## CoTi2S4 (space group Fd-3m)
PBEsol, quasi-harmonic to first order results
α_L (directional mean, 300 K, PBEsol): 7.3 10⁻⁶/K
mean linear CTE (300–1000 K, PBEsol): 8.4 10⁻⁶/K
mode-averaged Grüneisen parameter at 300 K calculated with the PBEsol functional: 1.00
PBEsol thermal pressure coefficient at 300 K: 2.26 MPa/K

## skutterudite UPt4Ge12
PBEsol, quasi-harmonic to first order results
α_L (directional mean, 300 K, PBEsol): 10.3 10⁻⁶/K
mean linear CTE (300–1000 K, PBEsol): 10.9 10⁻⁶/K
mode-averaged Grüneisen parameter at 300 K calculated with the PBEsol functional: 1.71
PBEsol thermal pressure coefficient at 300 K: 3.72 MPa/K

## YRuB2 (space group Pnma)
PBEsol, quasi-harmonic to first order results
α_L (directional mean, 300 K, PBEsol): 7.1 10⁻⁶/K
mean linear CTE (300–1000 K, PBEsol): 8.4 10⁻⁶/K
mode-averaged Grüneisen parameter at 300 K calculated with the PBEsol functional: 1.54
PBEsol thermal pressure coefficient at 300 K: 4.10 MPa/K

## Zr3IrTe3 (space group P63/m)
PBEsol, quasi-harmonic to first order results
α_L (directional mean, 300 K, PBEsol): 5.8 10⁻⁶/K
mean linear CTE (300–1000 K, PBEsol): 5.9 10⁻⁶/K
mode-averaged Grüneisen parameter at 300 K calculated with the PBEsol functional: 0.48
PBEsol thermal pressure coefficient at 300 K: 0.69 MPa/K

## YPt4Ge12 (space group Im-3)
PBEsol, quasi-harmonic to first order results
α_L (directional mean, 300 K, PBEsol): 12.4 10⁻⁶/K
mean linear CTE (300–1000 K, PBEsol): 12.9 10⁻⁶/K
mode-averaged Grüneisen parameter at 300 K calculated with the PBEsol functional: 2.05
PBEsol thermal pressure coefficient at 300 K: 4.38 MPa/K

## rock-salt LaAs (space group Fm-3m)
PBEsol, quasi-harmonic to first order results
α_L (directional mean, 300 K, PBEsol): 9.5 10⁻⁶/K
mean linear CTE (300–1000 K, PBEsol): 9.7 10⁻⁶/K
mode-averaged Grüneisen parameter at 300 K calculated with the PBEsol functional: 1.42

## Li3NdBi2 (space group P-3m1)
PBEsol, quasi-harmonic to first order results
α_L (directional mean, 300 K, PBEsol): 21.1 10⁻⁶/K
mode-averaged Grüneisen parameter at 300 K calculated with the PBEsol functional: 1.51